Calculated properties

Compound; Case; Theory; Remark; log10(R_W(110)/R_SiO2) for uptake at 150 °C; log10(R_W(110)/R_SiO2) for uptake at 250 °C; log10(R_W(110)/R_SiO2) for uptake at 350 °C
bare W(110) versus amorphous SiO2 with 4.1 OH per nm²; "initial uptake of isopropoxodimethylaluminium after the inhibitor aniline (100 Pa; a layer with a one-molecule gap in each cell wherever it stays), precursor at 10 Pa"; transition-state theory on optB88-vdW//r²SCAN+rVV10 (no better than guessing on published processes); "r2SCAN+rVV10 missed its lab check on sticking probabilities; first steps on ideal surfaces, not a film's selectivity; one patch of a glass that a learned potential made; the reference surface relaxed to a lower form; the slab has a lower form; this approach missed its lab check on selectivity; uptake on SiO2 may be too high; uptake on W(110) may be too high"; 0.0; 0.0; 0.0